Simulation summary

compound & space group & theory & theoretical minimum direct energy gap [eV] \\
\hline
MgNa$_{2}$GeS$_{4}$ & Pc, monoclinic & hybrid DFT (HSE06) & 4.08 \\
Sc$_{2}$CCl$_{2}$ & R$\bar{3}$m, rhombohedral & r²SCAN+rVV10 & 1.42 \\